Computed values

When Rb3Ti2Cl9 (Cmc21) is calculated with r2SCAN+U+rVV10 (remark: has imaginary modes), the most imaginary phonon frequency is -13 cm-1, the highest phonon frequency is 390 cm-1 and the highest longitudinal phonon frequency at gamma is 387 cm-1.
When cupric selenate (C2/c, monoclinic) is calculated with r²SCAN (remark: without LO-TO splitting), the top optical phonon is 887 cm⁻¹.
When BaAu$_{2}$S$_{2}$ (I4$_{1}$/amd, tetragonal) (at 300 kelvin) is calculated with r2SCAN+rVV10, the lattice thermal conductivity (a) is 1.8 W/(m K), the lattice thermal conductivity (b) is 1.8 W/(m K) and the lattice thermal conductivity (c) is 0.97 W/(m K).
When ordered Sr$_{0.5}$Ca$_{0.5}$O (P4/mmm, tetragonal) is calculated with r²SCAN, the rms displacement along one axis at 298 K (Sr) is 0.069 Å, the rms displacement along one axis at 298 K (Ca) is 0.084 Å and the rms displacement along one axis at 298 K (O) is 0.091 Å.
We ran r²SCAN on Yb2Ni3B6 (Cmmm) and found that its nearest neighbours (B–B) is 1.74 Å, its nearest neighbours (Ni–B) is 2.11 Å and its nearest neighbours (Yb–B) is 2.71 Å.
When SrSi$_{6}$ (Cmcm, orthorhombic) is calculated with r²SCAN, the mean on site force constant (Sr) is 59 N/m and the mean on site force constant (Si) is 148 N/m.
When W2O4(PO4) (P212121) is calculated with r2SCAN+U, the energy of formation is -2.29 eV per atom.
We ran r2SCAN+U on ZnMnSnF$_{6}$ (P$\bar{3}$1c, trigonal) and found that its energy above hull is 60 meV/atom, its density is 4.49 g/cm³ and its formation energy with spin-orbit coupling is -2.595 eV/atom.
We ran r²SCAN on Li$_{2}$Ba$_{3}$V$_{2}$O$_{7}$Cl$_{4}$ (C2/m, monoclinic) and found that its highest polar longitudinal frequency is 972 cm-1.
We ran r²SCAN on Y$_{5}$Pt$_{2}$O$_{12}$ (C2/m, monoclinic) and found that its states at Fermi level with spin-orbit coupling is 0.42 per eV per atom and its cohesive energy with spin-orbit coupling is 6.22 eV/atom.
We ran HSE06 on KFeMo$_{2}$O$_{8}$ (P$\bar{3}$m1, trigonal) and found that its electronic permittivity is 3.35, its refractive index is 1.83, its birefringence is 0.107, its reflectance below the gap is 0.086 and its electronic polarisability is 20.8 Å³ per formula unit.
When neodymium(III) phosphate (P2$_{1}$/c, monoclinic) is calculated with r²SCAN, the mean phonon frequency (Nd) is 138 cm-1, the mean phonon frequency (P) is 648 cm-1 and the mean phonon frequency (O) is 507 cm-1.